DFT results

DFT (r2SCAN) run on tetragonal Sc3MgRh2(100) surface (P4/mmm), terminated by half a layer of Sc over MgRh2 finished: tensile surface stress τ averaged over in-plane directions = 1.4 N/m
r²SCAN+U run on monoclinic Ca2MnAl2Si3O12(OH) (P21/m), (001) facet, terminated by half a layer of Al over CaO finished: tensile surface stress τ averaged over in-plane directions = 1.2 N/m
DFT (r2SCAN) run on trigonal Ba3Mn2WO9(10-11) surface (P-3m1), terminated by half a layer of BaO over MnO2 finished: tensile surface stress τ averaged over in-plane directions = -0.3 N/m
DFT (r2SCAN) run on Hf2Ni3Si4 (Cmce), (001) surface, ending in half a plane of Ni over Si finished: tensile surface stress τ averaged over in-plane directions = 1.4 N/m
DFT (r2SCAN) run on ZrAuZnSn (Pmmm), (010) surface, ending in half a plane of AuSn over ZrZn finished: tensile surface stress τ averaged over in-plane directions = 1.3 N/m
DFT (r2SCAN) run on cubic Cr3RhN(110) surface (Pm-3m), terminated by half a layer of Cr over CrRhN finished: tensile surface stress τ averaged over in-plane directions = 1.4 N/m
DFT (r2SCAN) run on rhombohedral La6SbO12(21-34) surface (R-3), terminated by 2 O over La6SbO8 finished: tensile surface stress τ averaged over in-plane directions = 0.6 N/m
r²SCAN+rVV10 run on In4Se3S2 (C2/m), (31-2) surface, ending in S over In4Se3 finished: tensile surface stress τ averaged over in-plane directions = 0.3 N/m
DFT (r2SCAN) run on tetragonal Fe2NiPdN(110) surface (P4/mmm), terminated by half a layer of Fe over NiPdN finished: tensile surface stress τ averaged over in-plane directions = 1.0 N/m
DFT (r2SCAN) run on Ni2AlO4 (Fd-3m), (110) surface, ending in half a plane of NiO2 over NiAlO2 finished: tensile surface stress τ averaged over in-plane directions = -0.5 N/m
r²SCAN+rVV10 run on rhombohedral Zn2P2Se6 (zinc phosphorus triselenide) (R-3), (10-14) facet, terminated by Se (out of ZnSe2) over ZnSe (out of ZnSe2) and P finished: tensile surface stress τ averaged over in-plane directions = 0.3 N/m
DFT (r2SCAN) run on orthorhombic MoSi2 (molybdenum disilicide) (Pnma), (102) facet, terminated by Si over 2 Si finished: tensile surface stress τ averaged over in-plane directions = 1.9 N/m
DFT (r2SCAN) run on orthorhombic Nb3B4(001) surface (Immm), terminated by Nb over B finished: tensile surface stress τ averaged over in-plane directions = 4.7 N/m
DFT (r2SCAN) run on LaAu (Cmcm), (001) surface, ending in LaAu over LaAu finished: tensile surface stress τ averaged over in-plane directions = 1.0 N/m
r²SCAN+rVV10 run on cubic Po (polonium) (Pm-3m), (210) facet, terminated by Po over Po finished: tensile surface stress τ averaged over in-plane directions = 0.5 N/m
DFT (r2SCAN) run on L12 ZrAl3 (Pm-3m), (111) surface, ending in ZrAl3 over ZrAl3 finished: tensile surface stress τ averaged over in-plane directions = 2.5 N/m
DFT (r2SCAN) run on Ti2Ni2GaSb (I-42d), (001) surface, ending in half a plane of Ni over Ti finished: tensile surface stress τ averaged over in-plane directions = 1.8 N/m
DFT (r2SCAN) run on tetragonal Zr3Si(001) surface (P42/n), terminated by Zr (out of ZrSi) over Si (out of ZrSi), Zr, Zr, Zr, Zr, ZrSi, ZrSi and Zr finished: tensile surface stress τ averaged over in-plane directions = 1.1 N/m
DFT (r2SCAN) run on Ruddlesden-Popper Sr2CoO4(001) surface, terminated by O over Sr finished: tensile surface stress τ averaged over in-plane directions = 1.4 N/m
DFT (r2SCAN) run on MgHf2Zn3 (P4/mmm), (100) surface, ending in half a plane of Zn over MgHf2 finished: tensile surface stress τ averaged over in-plane directions = 1.5 N/m
r²SCAN+rVV10 run on Y6IrI10 (P-1), (001) surface, ending in I over I and I finished: tensile surface stress τ averaged over in-plane directions = 0.0 N/m
DFT (r2SCAN) run on wolframite-type scandium niobate(011) surface (P2/c), terminated by O over Sc finished: tensile surface stress τ averaged over in-plane directions = 0.8 N/m
DFT (r2SCAN) run on monoclinic La3Ag4Si2(40-1) surface (C2/m), terminated by Ag over AgSi finished: tensile surface stress τ averaged over in-plane directions = 0.7 N/m
DFT (r2SCAN) run on CeCoGa (C2/m), (20-1) surface, ending in Ce over Ga finished: tensile surface stress τ averaged over in-plane directions = 3.0 N/m